Simulation summary

Mn5B2As (space group I4/mcm) by r²SCAN -> product of resistivity and electron mean free path along the least favourable axis 17.7 ×10⁻¹⁶ Ω m², spin polarisation of the current 3 %
Hf2TiNi9 (space group P4/mmm) by r²SCAN -> product of resistivity and electron mean free path along the least favourable axis 72.7 ×10⁻¹⁶ Ω m²
Hf2PdCu3Al2 (space group P-4m2) by r²SCAN -> product of resistivity and electron mean free path along the least favourable axis 19.7 ×10⁻¹⁶ Ω m²
CaHfPd6 (space group P4/mmm) by r²SCAN -> product of resistivity and electron mean free path along the least favourable axis 18.3 ×10⁻¹⁶ Ω m²
Ag3Au2Zn8 (space group R-3m) by r²SCAN -> product of resistivity and electron mean free path along the least favourable axis 15.1 ×10⁻¹⁶ Ω m²
Ca8CuGa2 (space group C2/m) by r²SCAN -> product of resistivity and electron mean free path along the least favourable axis 57.9 ×10⁻¹⁶ Ω m²
Ti2NiSi2 (space group C2/m) by r²SCAN -> product of resistivity and electron mean free path along the least favourable axis 24.3 ×10⁻¹⁶ Ω m²
MgNi3As2 (space group C2/m) by r²SCAN -> product of resistivity and electron mean free path along the least favourable axis 31.9 ×10⁻¹⁶ Ω m²